Calculated properties

compound  symmetry  case  functional  remark  result
InCl3 adsorbate on the clean (111) surface of iridium  -  molecularly adsorbed at 0.98 per nm²  rev-vdW-DF2  at best metastable, as a reacted form is lower in r2SCAN+rVV10  shortest In(adsorbate)-Ir(surface) bond length 2.59 angstrom
atomic O adsorbed on Al-terminated RuAl(100) precovered with 16.7 O per nm²  -  periodic surface cell of 1.07 square nanometres  optB88-vdW//rev-vdW-DF2  the same calculation in rev-vdW-DF2 missed its lab check on clean surfaces; the surface itself rearranges; the layer rearranges into a lower form than its reference; the layer has a lower arrangement that the search missed  formation energy relative to H2O(g) and H2(g) -3.09 eV; change in adsorption energy relative to the clean surface (positive = weaker binding) -1.79 eV
sinoite (N2OSi2)  -  Cu replacing Si (Cu_Si), charge +1, spin 2, about C1 symmetry, nucleus: Cu with 1 O at 1.78 Å and 3 N at 1.85 to 1.97 Å, part of the defect and with the most spin  PBEsol on HSE06 geometries  -  Voronoi atomic spin population ρ 0.888 electrons
gas-phase ion-pair formation e⁻ + LaCl3(OMe2) → LaCl3⁻ + Me2O⁺ + e⁻  -  -  r²SCAN-D4//ωB97X-D3(BJ)  not checked against measurements  thermochemical onset at 0 K 9.12 eV
SiO2/Si(001) (model 2)  -  Si atom (bonded to 2 O at 1.65 to 1.67 Å and 2 Si at 2.33 to 2.45 Å; 4.3 Å from the defect's centre; 0.4 Å into the amorphous SiO2 from the interface) at interstitial H (charge -1; 3.1 Å into the Si from the interface) in a stack  r²SCAN ΔSCF on HSE06 geometries  atoms' shifts narrowly missed their lab check; one small model of the interface; the frozen core made Si's shifts 12% too large in test molecules; includes this model's interface dipole  Si 2p core-level binding-energy shift ΔEB from the average peak position inside the pristine silicon 1.58 eV
bare W(110)  -  reaction [CH3O3S]* + Mo(CO)6 → [CH3O3S]Mo(CO)5* + CO at a full inhibitor layer of methanesulfonic acid (bound by MeSO3H → CH3SO3* + ½ H2; 6.1 per nm²), less one molecule per cell,, 1.48 nm² cell  optB88-vdW//r²SCAN+rVV10  not checked against measurements  transition-state energy relative to the separated reactants 0.83 eV; surface reaction barrier starting from the adsorbed state 1.36 eV; reaction energy before product desorption, relative to the separated reactants -0.06 eV; net reaction energy with reactants and products at infinite separation 0.19 eV
gas-phase dissociative ionization e⁻ + Ga(dmae) → Ga + dmae⁺ (rearranged) + 2 e⁻  -  dmae: 2-dimethylaminoethoxo  PBE0-D3(BJ)//ωB97X-D3(BJ)  not checked against measurements  thermochemical onset at 0 K 9.26 eV
amorphous In-Ga-Zn oxide (In:Ga:Zn = 2:2:1)  -  O atom (bonded to 1 In and 2 Ga at 1.82 to 2.20 Å), defect-free, quenched sample 1  LAK on r²SCAN geometries  such values missed their lab check; a learned potential made the glass  C_Q (e²qQ/h) of ¹⁷O 5.30 MHz
amorphous InGaZnO4  -  In atom (with a share of the trapped electrons; neighbours O at 2.15, 2.15, 2.22, 2.23 and 2.50 Å; nearest metal In at 2.98 Å; 2.0 Å from the defect) at an O vacancy holding one H (charge -1; as H on metal; the missing O was bonded to 2 Ga and 1 Zn; nearest metals In at 2.0 Å, In at 2.1 Å, In at 2.4 Å, Ga at 2.8 Å and Ga at 3.5 Å)  HSE06 on r²SCAN geometries  such values missed their lab check, which had only other elements; a learned potential made the glass; it may ionize in a larger cell; metals trap two of the electrons, and in HSE06 such forms are almost never as stable as charge +1  quadrupole coupling constant C_Q of ¹¹⁵In 170 MHz; quadrupole asymmetry parameter η 0.70
beta-N4Si3  -  Hg replacing Si (Hg_Si), total spin moment of 1 μB in the -1 charge state and 0 μB in the -2 charge state  DD-r²SCAN  -  mass-weighted atomic displacement between the relaxed -1 and -2 charge states 1.30 amu^½ Å; maximum atomic displacement between charge states -1 and -2 0.09 angstrom
otherwise clean Si(001)-(2×1) with rebonded SB step edges  -  reaction H* + H* → H2(g) (recombinative desorption) at the two atoms of the upper terrace's last dimer (Si-H and Si-H), 4.73 nm² simulation cell  HSE06-D3(BJ)//r²SCAN+rVV10  not checked against measurements; the steps were kept buckled, though a level form with spins is lower in some methods  ΔEr to the adsorbed product state, prior to desorption 1.92 eV
monatomic molybdenum adsorbed on the Si-terminated (112) facet of tetragonal-phase MoSi2 after adsorption of 12.1 fluorine atoms per square nanometer  -  periodic surface cell of 1.24 square nanometres  r²SCAN+rVV10//rev-vdW-DF2  the same calculation in rev-vdW-DF2 missed its lab check on clean surfaces; the surface itself rearranges; an adsorbed atom has sunk below the surface; may include a further rebuilding of the surface  formation energy relative to Mo(s) 0.80 eV; change in adsorption energy relative to the clean surface (positive = weaker binding) 0.16 eV
NMe3 adsorbed on α-cristobalite SiO2(101) with 2.4 OSiMe3 and 2.4 OH per nm²  -  molecularly adsorbed at 0.61 per nm²  r²SCAN+rVV10  distant slab atoms move, so it may depend on the cell's size; one of several forms of this termination  shortest hydrogen bond donated by surface O-H groups, H···N distance 1.65 angstrom; largest Δd(C-N) on adsorption 0.011 angstrom
a free-standing (0001) film of 8 cation layers cut from layered hexagonal (P63/mmc) ZnO  -  indexed on a 3.4 × 3.4 × 4.4 Å cell, bare  r²SCAN on r²SCAN+rVV10 geometries  not checked against measurements  surface formation energy (mean of both faces) 0.54 J/m^2; E − E_bulk(wurtzite, P63mc) 203.1 meV per cation; energy of the crystal that it was cut from relative to the bulk wurtzite (P63mc) phase 118.4 meV per cation; abs(E_vac(top face) − E_vac(bottom face)) 0.01 eV
cubic Mo  Im-3m  relaxed [111] tensile loading at a fixed hydrostatic pressure of 4 GPa, with the pressurized crystal as the stress and strain reference  r²SCAN  -  d(Mo–Mo) (most elongated Mo–Mo bond, tensile strain ε = 27.5%) 3.463 angstrom
a-HfO2 slab with 6.7 surface OH per nm²  -  reaction MoCl5 → MoCl4* + Cl*, cell footprint 1.19 nm², gas pressure set to 10 Pa  transition-state theory on r²SCAN+rVV10  this method missed its lab check on sticking probabilities; one patch of a glass that a learned potential made; other bonds change too  log10(k_−1/s⁻¹) for the reverse step at 250 °C 2.6; log10 of the reactive sticking coefficient at 250 °C 0.0
In-Ga-Zn oxide (amorphous, 1:3:2 metal atomic ratio)  -  In atom (bonded to 6 O at 2.07 to 2.41 Å), quenched structure 2, no defects  LAK on r²SCAN geometries  such values missed their lab check, which had only other elements; a learned potential made the glass  quadrupole coupling constant C_Q of ¹¹⁵In -236 MHz
hexagonal HgSnSr  P63mc  after r2SCAN structural relaxation  HSE06 + Boltzmann transport with a constant relaxation time  the same calculation in r2SCAN missed its lab check on Hall coefficients for a constant mean free path; its Fermi surface is small, so slight doping could change this greatly  initial slope dρ_H/dB of the ordinary Hall resistivity for B ∥ a at 295 K (negative if electron-like) -15.3 ×10⁻¹⁰ m³/C; low-field ordinary Hall coefficient RH at 295 K for B ∥ c -275 ×10⁻¹⁰ m³/C; directional mean of the ordinary Hall coefficient for ωcτ ≪ 1 at 295 K (RH < 0 for electrons) -102 ×10⁻¹⁰ m³/C
gaseous Ir(OMe)3⁺  -  cation of: trimethoxoiridium  ωB97M-V//ωB97X-D3(BJ)  -  2S+1 (ground state) 2
Mg,O-codoped wurtzite Al0.75Sc0.25N with 2.08% of the cation sites occupied by Mg and 2.08% of the anion sites by O  -  stress-free, one Al35Sc12MgN47O SQS, homogeneous ferroelectric reversal along the path through the layered-hexagonal nonpolar reference  LDA  not checked against measurements  polarization reversal barrier 83.2 meV per formula unit; E_reversed − E_initial (dopants fixed in place) 10.3 meV per formula unit
gas-phase ion-pair formation e⁻ + GaH2(OSiMe3) → GaH(OSiMe3)⁺ (rearranged) + H⁻ + e⁻  -  -  B2GP-PLYP-D3(BJ)//ωB97X-D3(BJ)  not checked against measurements  thermochemical onset at 0 K 9.56 eV
Si-terminated NbSi2(10-12) with an adsorbed F atom  -  -  rev-vdW-DF2  this method missed its lab check on binding energies  harmonic Gibbs free energy of adsorption at 10 Pa and 200 °C -4.12 eV; harmonic Gibbs free energy of adsorption at 10 Pa and 300 °C -3.91 eV; harmonic Gibbs free energy of adsorption at 10 Pa and 400 °C -3.70 eV
gaseous SeMeBr  -  name: bromo(methyl)selenium  ωB97M-V//ωB97X-D3(BJ)  -  ΔE for cation relaxation from the neutral equilibrium structure -0.08 eV; change in anion energy upon geometry optimization from the neutral structure -1.26 eV
rutile O2Sn  -  N replacing O (N_O), charge-neutral paramagnetic centers with 1 unpaired electron, N_def = 1×10^20 cm^-3  HSE06 (partly with r²SCAN force constants) + T-matrix and Boltzmann transport  the same calculation in r2SCAN missed its lab check; leaves out scattering by the defect's spin or reorientation  lattice thermal conductivity perpendicular to the c axis at 300 K 39.8 W m-1 K-1; c-axis lattice thermal conductivity κL at 300 K 59.4 W m-1 K-1